mBEEF predicts that TaPtAl in #216 has a hole mass (harmonic mean over directions) of 0.189 m_e.
PBEsol+DMFT gives Hf3TiC2N2 in P-6m2 a largest lasting moment of a d shell in the paramagnet of 0.124 μB, a largest instantaneous moment of a d shell of 1.450 μB and a mass enhancement of the quasiparticles of 1.093.
DFT-PBEsol gives ordered Sc0.2Al0.4Ga0.4N in #160 a hole mass (harmonic mean over directions) of 0.726 m_e, a shear modulus (Hill average) of 70.01 GPa, a Young's modulus (Hill average) of 186.0 GPa, an elastic constant C11 of 326.1 GPa and an elastic constant C12 of 118.7 GPa.
DFT-r2SCAN gives barium metaantimonate in #162 a calculated band gap of 3.73 eV.
DFT-r2SCAN gives SrMgIn3 in I-4m2 a density of states within about 0.2 eV of the Fermi level of 0.244 states/eV per atom, a Drude plasma energy (mean over directions) of 4.262 eV, a Drude plasma energy (in the basal plane) of 4.743 eV, a Drude plasma energy (along c) of 3.084 eV, a resistivity times mean free path, ρλ (mean over directions) of 25.46 10⁻¹⁶ Ω m² and a resistivity times mean free path, ρλ (in the basal plane) of 20.84 10⁻¹⁶ Ω m².
vdW-DF-cx gives chalcopyrite copper gallium selenide (at 1 GPa) a calculated smallest direct gap of 0.385 eV. Experiment gives CuGaSe2 (chalcopyrite, I-42d) at ambient pressure a band gap of 1.63 eV (298 K).
DFT-HSE06 predicts that BeZn2Se2Te in P3m1 has a calculated smallest direct gap of 2.366 eV.
SCAN+rVV10 gives Mo2Al in #63 a formation energy of -0.16 eV/atom.
r2SCAN+D3(BJ) predicts that CaTl2O2 in #166 has a volume of 19.0 Å³/atom.
DFT-r2SCAN predicts that Cs2CaS2O8 in #166 has a lowest optical phonon at the zone centre (negative if imaginary) of -54.01 cm⁻¹, a mean electronic relative permittivity of 2.599, a long-wavelength refractive index (mean over directions) of 1.612 and a birefringence (extraordinary less ordinary index) of -0.006.
PET-MAD-S 1.6 (machine-learned potential) predicts that Au2Al2STeSe2 in C2 has a volume of 24.5 Å³/atom.
PET-OMat-S (machine-learned potential) predicts that In5P3Sb2 in I-4m2 has an elastic constant C44 of 32.26 GPa, a Poisson's ratio (Hill average) of 0.283, a Vickers hardness (empirical estimate) of 3.628 GPa, a longitudinal speed of sound in a polycrystal of 3.983 km/s, a transverse speed of sound in a polycrystal of 2.192 km/s and an elastic Debye temperature of 233.5 K.
AM05 gives Ni3In2Bi in #191 a volume of 17.3 Å³/atom.
BLYP gives Zr3FeO in #221 (remark: not the ground state) a calculated band gap of 0.00 eV.
PET-MAD-S 1.6 (machine-learned potential) predicts that CsNa2BiF6 in #146 has a volume of 17.1 Å³/atom.
SevenNet-l3i5 (machine-learned potential) predicts that Cd2Ag3 in #71 has a volume of 19.2 Å³/atom.
DFT-r2SCAN gives Hf3SnS8 in #3 a calculated band gap of 0.52 eV.
SevenNet-0 (machine-learned potential) gives Ag7Sn in #225 (+1.5% biaxial strain in the (111) plane, other dimensions held) a lowest optical phonon at the zone centre (negative if imaginary) of 50.32 cm⁻¹.
B3LYP+SOC predicts that Au2CdI4 in #121 (on the lattice of Ag2CdI4) has a calculated smallest direct gap of 1.824 eV.
DFT-PBEsol gives In3B2AsSb4 in R3m a density of states within about 0.2 eV of the Fermi level of 0.170 states/eV per atom.
DFT-HSE06 gives ordered In0.25Ga0.75As in #25 a calculated smallest direct gap of 0.975 eV. In the lab, In0.25Ga0.75As (alloy, F-43m) shows a band gap of 1.18 eV (film, strained on GaAs, optical measurement).
MACE-MPA-0 (machine-learned potential) predicts that Sr2Ca3Bi2O2 in #115 has a volume of 27.0 Å³/atom.
PET-MAD-S 1.6 (machine-learned potential) gives W2IrRh in #65 a shear modulus (Hill average) of 135.2 GPa, a Young's modulus (Hill average) of 348.0 GPa, a Poisson's ratio (Hill average) of 0.287, a longitudinal speed of sound in a polycrystal of 4.934 km/s, a transverse speed of sound in a polycrystal of 2.699 km/s and an elastic Debye temperature of 364.8 K.
DFT-PBEsol predicts that Ba2Mn4PbGe3 in #38 has a density of states within about 0.4 eV of the Fermi level of 0.641 states/eV per atom, a spin polarisation near the Fermi level of -25.25 %, a shear modulus (Hill average) of 30.51 GPa, a Young's modulus (Hill average) of 77.48 GPa, a highest zone-centre vibration of the computed cell of 283.2 cm⁻¹ and a largest spin moment on one atom of 2.207 μB.